First-principles data

Crystal; Symmetry; Functional; Result; observed
Ni₂O₃; R-3; r2SCAN+U; calculated density 6.04 g/cm3; Ni2O3 (phase not stated): density 4.8 g/cm³
orthorhombic LaTaO₄; -; r2SCAN+rVV10; "calculated density 7.86 g/cm3; E_coh 7.56 eV/atom"; -
PbNi(SeO3)2; Cmc21; DFT (PBE); "calculated density 5.72 g/cm3; energy relative to the most stable decomposition products 22 meV atom⁻¹; E_coh 4.05 eV/atom"; PbNi(SeO3)2 (β, orthorhombic): density 5.996 g/cm³ (single crystal, calculated from X-ray cell)
HfCl₂; Pnma; DFT (PBE); "calculated density 5.35 g/cm3; energy relative to the most stable decomposition products 100 meV atom⁻¹; E_coh 4.60 eV/atom"; -
Re₇Os₂B₃; P-6m2; r2SCAN meta-GGA; "calculated density 18.97 g/cm3; energy relative to the most stable decomposition products 38 meV atom⁻¹; E_coh 7.49 eV/atom; density of states at the Fermi energy 0.47 per eV per atom"; -
LaRhZn₂; Cmcm; DFT (PBE); "calculated density 7.76 g/cm3; energy relative to the most stable decomposition products -13 meV atom⁻¹; E_coh 3.60 eV/atom; density of states at the Fermi energy 0.55 per eV per atom"; -
RaCrO₄; I4₁/amd; r2SCAN+U; calculated density 5.74 g/cm3; -
LuPtPb; P-62m; r2SCAN meta-GGA; "calculated density 14.64 g/cm3; energy relative to the most stable decomposition products 38 meV atom⁻¹; E_coh 5.16 eV/atom; density of states at the Fermi energy 0.36 per eV per atom"; -
La₃Mg₂SbO₉; P-3c1; r2SCAN meta-GGA; "calculated density 6.39 g/cm3; energy relative to the most stable decomposition products 14 meV atom⁻¹; E_coh 5.98 eV/atom"; -
Zr₂Nb₃Ga₃Sn; P6₃/mcm; DFT (PBE); "calculated density 7.79 g/cm3; energy relative to the most stable decomposition products 237 meV atom⁻¹; E_coh 5.18 eV/atom; density of states at the Fermi energy 0.74 per eV per atom"; -
InOsO4; P-421m; r2SCAN meta-GGA; "calculated density 8.64 g/cm3; energy relative to the most stable decomposition products 7 meV atom⁻¹; E_coh 5.05 eV/atom"; -
Ta₄Nb₂As₃; Amm2; DFT (PBE); "calculated density 11.60 g/cm3; energy relative to the most stable decomposition products 87 meV atom⁻¹; E_coh 6.54 eV/atom; density of states at the Fermi energy 0.61 per eV per atom"; -
HfPtSi; P4/nmm; r2SCAN meta-GGA; "calculated density 13.50 g/cm3; energy relative to the most stable decomposition products 207 meV atom⁻¹; E_coh 6.53 eV/atom; density of states at the Fermi energy 0.21 per eV per atom"; -
Bi₂O₂(SeO₃); Cmc2₁; r2SCAN meta-GGA; "calculated density 7.83 g/cm3; E_coh 3.81 eV/atom"; -
Li₄SnO₄; Cmcm; r2SCAN meta-GGA; "calculated density 3.72 g/cm3; E_coh 4.34 eV/atom"; -
Ba3Al2Si3; P-62m; r2SCAN meta-GGA; "calculated density 3.74 g/cm3; energy relative to the most stable decomposition products 80 meV atom⁻¹; E_coh 3.82 eV/atom; density of states at the Fermi energy 0.39 per eV per atom"; -
Cs₃Mo₅S₁₀F₃; C2; r2SCAN+rVV10; "calculated density 4.77 g/cm3; E_coh 4.62 eV/atom"; -
Mg2MnPI3; P3m1; r2SCAN+rVV10; "calculated density 4.39 g/cm3; E_coh 3.14 eV/atom"; -
UFeGa; P-62m; r2SCAN meta-GGA; "calculated density 11.70 g/cm3; energy relative to the most stable decomposition products 132 meV atom⁻¹; E_coh 4.46 eV/atom; density of states at the Fermi energy 1.18 per eV per atom"; -
Bi₃Ga₃Cr₂O₁₂; Ia-3d; r2SCAN+U; "calculated density 7.63 g/cm3; energy relative to the most stable decomposition products 21 meV atom⁻¹"; -
TlSbTe₂; P-1; r2SCAN+rVV10; calculated density 7.14 g/cm3; TlSbTe2 (R-3m): density 7.34 g/cm³ (X-ray density)
Co₄P; P-42₁c; r2SCAN meta-GGA; "calculated density 7.97 g/cm3; E_coh 4.52 eV/atom; density of states at the Fermi energy 0.833 per eV per atom"; -
Pa3Os2RhP3; P-6m2; r2SCAN meta-GGA; "calculated density 12.86 g/cm3; energy relative to the most stable decomposition products 8 meV atom⁻¹; E_coh 6.74 eV/atom; density of states at the Fermi energy 0.59 per eV per atom"; -
La₂SeS₂; Pnma; r2SCAN+D4; "calculated density 5.39 g/cm3; energy relative to the most stable decomposition products -10 meV atom⁻¹"; -
P4O9; R-3c; r2SCAN+rVV10; "calculated density 2.80 g/cm3; energy relative to the most stable decomposition products 45 meV atom⁻¹; E_coh 5.09 eV/atom"; -
MnCr2TeS3; Cm; r2SCAN meta-GGA; "calculated density 4.62 g/cm3; energy relative to the most stable decomposition products 80 meV atom⁻¹; E_coh 3.93 eV/atom"; -
MnTa₂O₅F₂; I-4m2; r2SCAN+U; calculated density 6.35 g/cm3; -
Lu₃RuRhIn₄; P-6; r2SCAN meta-GGA; "calculated density 10.29 g/cm3; E_coh 4.44 eV/atom; density of states at the Fermi energy 0.50 per eV per atom"; -
Ba₂YBSe₅; P-1; r2SCAN+rVV10; "calculated density 5.07 g/cm3; energy relative to the most stable decomposition products 49 meV atom⁻¹; E_coh 4.92 eV/atom"; -
Li₂FeO₃; Cc; r2SCAN+U; "calculated density 3.90 g/cm3; energy relative to the most stable decomposition products 5 meV atom⁻¹"; -
CeNBr3; F222; r2SCAN meta-GGA; "calculated density 2.75 g/cm3; energy relative to the most stable decomposition products 42 meV atom⁻¹; E_coh 4.28 eV/atom"; -
HfNiGa; P-62m; r2SCAN meta-GGA; "calculated density 11.20 g/cm3; energy relative to the most stable decomposition products -64 meV atom⁻¹; E_coh 5.29 eV/atom; density of states at the Fermi energy 0.25 per eV per atom"; -